Computed values

Q: What does DFT (LDA) give for BaZrIr (100) [P4/nmm, #129] (7.0 Å thick film) (remark: doubtful: it includes the strain energy of another functional's geometry)?
A: The surface formation energy is 1.24 J m-2.

Q: What does DFT-r2SCAN give for CuIn$_{5}$ (100) [I4/mcm, #140] (10.4 Å thick film)?
A: The surface formation energy is 0.53 J m-2.

Q: What does DFT-r2SCAN give for the (11-20) surface of Hf2ZrTiN4 [R-3m] (4.7 Å film)?
A: The surface formation energy is 3.00 J m-2.

Task: estimate the DFT-HSE06 result for Ta$_{4}$FeRh (101) [P4/mcc, #124] (3.9 Å thick film) (remark: doubtful: it includes the strain energy of another functional's geometry).
Answer: surface formation energy 2.77 J m-2